First-principles data

MACE-MPA-0 (machine-learned potential) run on LaScIn2O6 [R32] finished: lowest zone-centre optic mode frequency (negative when imaginary) = -232.2 cm⁻¹
PBEsol run on InGaPSb [P3m1], at 6 GPa finished: lowest zone-centre optic mode frequency (negative when imaginary) = 29.07 cm⁻¹
PBEsol run on Ni4Lu3YSb4 [P-43m] finished: lowest zone-centre optic mode frequency (negative when imaginary) = 86.16 cm⁻¹
PET-OMAD-S (machine-learned potential) run on TaZr [Cmmm] finished: lowest zone-centre optic mode frequency (negative when imaginary) = 62.12 cm⁻¹
EAM (force field) run on Al2Ni [P-3m1] finished: lowest zone-centre optic mode frequency (negative when imaginary) = 156.9 cm⁻¹
Stillinger-Weber (force field) run on CdTe (cadmium telluride), uniaxially strained by -1.6% along [001] finished: lowest zone-centre optic mode frequency (negative when imaginary) = 170.1 cm⁻¹
PBEsol run on L12 AuAg3, lattice fixed to that of Ag3In finished: lowest zone-centre optic mode frequency (negative when imaginary) = 88.24 cm⁻¹
PET-MAD-S 1.6 (machine-learned potential) run on ScInN2 [P4/mmm], +0.5% uniaxial strain along [110] finished: lowest zone-centre optic mode frequency (negative when imaginary) = 166.3 cm⁻¹
PET-OMat-S (machine-learned potential) run on Hg2STe [R3m], lattice fixed to that of Cd2STe finished: lowest zone-centre optic mode frequency (negative when imaginary) = 14.79 cm⁻¹
PET-OMat-S (machine-learned potential) run on VMnSr2O6 [P4/mmm] finished: lowest zone-centre optic mode frequency (negative when imaginary) = -292.2 cm⁻¹
MACE-MPA-0+D3(BJ) (machine-learned potential) run on NiPtK4H4 [P4/mmm], under uniaxial strain of -3% in the [110] direction, other dimensions fixed finished: lowest zone-centre optic mode frequency (negative when imaginary) = 30.97 cm⁻¹
PBE+D3(BJ) run on GeSSe [P3m1], -2.4% (0001) biaxial strain finished: lowest zone-centre optic mode frequency (negative when imaginary) = 118.7 cm⁻¹